r²SCAN+rVV10 gives cubic potassium hexahydridosilicate a heat of formation of -0.27 eV atom⁻¹.
r²SCAN+U predicts that CaMg14FeO16 (Pmmm, no. 47) has a heat of formation of -2.92 eV atom⁻¹.